PET-OMAD-S (machine-learned potential) run on Hg5Te6Zn (space group P3m1, No. 156), In_Hg center (site 3 of 5), substitution level 1/15 finished: energy of substitution = -0.34 eV
PET-OMat-S (machine-learned potential) run on AlGa3Ge4Mn4 (space group I4mm, No. 107) finished: atomic volume = 15.1 Å3/atom
r2SCAN run on ReO3-type aluminum fluoride, neutral Al_i center, Al-rich environment, 64 atoms per supercell finished: formation energy E_f = 7.68 eV
BEEF-vdW run on Mg3O7Zn4 (space group C2, No. 5), neutral V_O center (site 2 of 4), 28-site supercell, all Δμ = 0 relative to the elemental phases (remark: doubtful: it includes the strain energy of another functional's geometry) finished: formation energy E_f = 4.03 eV